First-principles data

HISS gives O_i point defect near the interface of a-ZrO$_{2}$ on a-Al$_{2}$O$_{3}$ (2.7 Å deep in the a-ZrO$_{2}$ layer measured from interface 1, with bonds to 1 Al and 1 O when charged +2, and to 3 Al when charged -2) (remark: one site in one model; a metastable level in HSE06; includes a wider rearrangement of the stack; not converged with the cell's size; its depth differs with its charge; the same calculation in HSE06 missed its lab check) a transition level above valence band of amorphous ZrO2 (-1/-2) of 1.77 eV.